Computed values

| Compound | Symmetry | System | Method | Result | experiment |
|---|---|---|---|---|---|
| ZrBr2 | P6_3/mmc | - | r²SCAN+D4 | volume per atom 25.4 A^3/atom | - |
| HfBr2 | P6_3/mmc | - | HSE06+D3 | formation energy per atom -1.33 eV/atom | - |
| GaLaN2 | P3_121 | - | HSEsol | volume per atom 14.8 A^3/atom | - |
| ZnBaP2Se6 | P312 | - | hybrid DFT (HSE06) | position of the strongest Raman peak (HSE06) 219 cm^-1; HSE06 differential Raman cross section per unit volume of the most intense peak above 50 cm⁻¹ 3048.8 10⁻⁹ per cm and steradian; total Raman scattering efficiency above 50 cm⁻¹ (HSE06, LO modes excluded) 6673.4 10⁻⁹ per cm and steradian; fraction of the total integrated Raman intensity in the strongest peak (HSE06) 46 %; HSE06 maximum zone-center phonon frequency without the non-analytical term correction 471 cm^-1 | - |
| cubic Sc2O3 | Ia-3 | temperature: 300 | DFT (r2SCAN) | c-axis κ_lat at 300 K from first-principles Boltzmann transport (r²SCAN) 14.16 W/mK | thermal conductivity 17 W/(m K) (bixbyite, 298 K) |
| PaS | Fm-3m | - | DFT (r2SCAN) | volume per atom 21.1 A^3/atom | - |
| RuPt | P4/nmm | (001) surface | DFT (r2SCAN) | surface formation energy 1.80 J m-2 | - |
| NiCo3Fe8 | P-3m1 | start: PBEsol | G0W0 from PBEsol | τ_e at 2 eV (G₀W₀, PBEsol starting point) 3.2 fs; hot-electron inelastic scattering length at 2 eV by G0W0 starting from PBEsol 1.0 nm; inelastic lifetime τ of 2 eV holes from PBEsol-based G0W0 3.7 fs; hole IMFP at 2 eV from PBEsol-based G0W0 0.6 nm; hot-electron inelastic scattering length at 5 eV by G0W0 starting from PBEsol 1.1 nm; PBEsol-based G₀W₀ electron inelastic mean free path ratio (majority over minority spin) at 2 eV 23.3 | - |
| K2Zn3Sn2Sb6 | I-4 | - | DFT (r2SCAN) | density 5.20 g/cm³; formation energy ΔE_cp relative to the most competing phases 59 meV/atom; E_coh per atom 2.36 eV/atom | - |
| Cu3Au3Nb2Se8 | P-43m | - | Boltzmann equation in r²SCAN | relative coherence contribution to the lattice thermal conductivity at 300 K (BTE, r2SCAN) 17.60 %; r2SCAN Boltzmann-transport lattice thermal conductivity anisotropy (highest/lowest direction) at 300 K 1.00; κ_lat along the lowest-conductivity axis (T = 300 K, BTE, r²SCAN) 0.67 W/mK; mean relative spectral width of the phonon modes at 300 K from Boltzmann transport theory at the r²SCAN level 5.66 %; BTE-calculated mean phonon thermal conductivity κ_ph at 300 K using the r²SCAN functional 0.67 W/mK | - |
| Ga5CuHf2 | P4/mmm | - | phonons alone in r²SCAN, at 300 K | electron mean free path λ at 300 K (r2SCAN) 13.7 nm | - |
| NaLiPdH6 | F-43m | - | hybrid DFT (HSE06) | calculated band-gap energy 3.48 eV | - |
| SnGa3CdP5 | P1 | (232) surface | r²SCAN+rVV10 | surface formation energy 0.95 J m-2 | - |
| ScSbTe3 | C2/c | temperature: 600, bands: hse06, carriers: holes, doping: 19 | strained cells' levels (r²SCAN, without spin-orbit coupling) | hole deformation potential Ξ_h 1.6 eV | - |
| Be5O5H | Cm | - | DFT (r2SCAN) | compression modulus 186 GPa | - |
| RbOsO4 | I41/a | - | DFT (r2SCAN) | max. atomic moment 0.30 μ_B; net magnetization 0.00 T; energetic preference for ferromagnetism over the lowest-lying alternative ordering -8 meV per magnetic atom | - |